Computed values

near-interface N DB (backed by 2 Si) in the SiO₂/Si₃N₄ stack, 6.6 Å deep in a-Si₃N₄, measured from interface 2 by HISS (remark: one site in one model; shallow levels aren't counted) -> stable charge with the Fermi level at the VBM of amorphous Si3N4 1 e, stable charge with the Fermi level at the CBM of amorphous Si3N4 -1 e